DFT results

Ba2Ag2Sn, (010) film, about 13 Å thick (on the ordered crystal's own axes), with Cu for the outermost Ag / DFT-PBEsol / electronic DOS in a window of about ±0.2 eV centered on the Fermi energy 0.440 states/eV per atom
NbAl2 (P2/m) / DFT-r2SCAN / mean atomic volume 16.1 Å3/atom
SrRu2BGe2 (P4/mmm) / DFT-r2SCAN / electronic DOS in a window of about ±0.4 eV centered on the Fermi energy 0.364 states/eV per atom
Fr2SnI4, thin film exposing the (100) face, roughly 12 angstroms thick, using the ordered phase's crystallographic axes / HISS / ionisation energy 5.10 eV
Ca5Sn2Sb (I4/mcm), neutral antisite Sn on the Ca sublattice (9-fold site), 32-atom supercell, referenced to the pure elements / DFT-PBEsol / energy of formation 1.08 eV
Sr3Pd3GaSn2 (Amm2) / DFT-PBEsol / E_f -0.69 eV/atom
Mo2Sb3 (C2/m) / PET-MAD-S 1.6 (machine-learned potential) / B_0 61 GPa
SrYPt2P2 (P-3m1), neutral B interstitial, 24 atoms per supercell / DFT (LDA) / electronic DOS in a window of about ±0.4 eV centered on the Fermi energy 0.358 states/eV per atom
Li2TiTeO6 (R3) / DFT-r2SCAN / a 5.048 Å / c-axis lattice parameter 13.39 Å
CdSnWO6 (P42nm), neutral O vacancy (3-fold site), 36-atom cell, from the pure elements / DFT-r2SCAN / energy of formation 3.52 eV
(110)-oriented Ta4Ru surface (I4/m), 10.2 Å thick film / r2SCAN+D3(BJ)-ATM / electronic DOS in a window of about ±0.2 eV centered on the Fermi energy 0.986 states/eV per atom
Cs3KAg2Sb2 (Pm), neutral antisite Sb on the Ag sublattice, 32-atom supercell, referenced to the pure elements / DFT-PBEsol / energy of formation 0.22 eV